DFT results

GGA-PBE predicts that ordered NbAs₀.₅P₀.₅ (space group Pc, no. 7) has an atomic volume of 16.8 Å³/atom.
PET-OMat-S (machine-learned potential) gives Ru3CoNi8 (space group Pmmm) (remark: without LO-TO splitting) a maximum zone-center phonon frequency (no LO-TO splitting) of 245 1/cm.
r²SCAN gives BaHfO₆PbZr (space group Pmmm, no. 47) (remark: doubtful: it includes the strain energy of another functional's geometry) a formation energy per atom of -3.22 eV per atom.
In experiments on MgSiO3 (enstatite, Pbca), the density is 3.2 g/cm³ (approximate value). GGA-PBEsol predicts that magnesium metasilicate (space group Imm2, no. 44) (space group Cm before optimization) has a crystallographic density Dx of 3.852 g/cm3, an average nearest-neighbor distance of 1.815 Å, an a-axis length of 2.803 Å, a unit-cell edge length b of 10.56 Å, a lattice parameter c of 5.845 Å and a closest interatomic contact involving magnesium of 1.992 Å.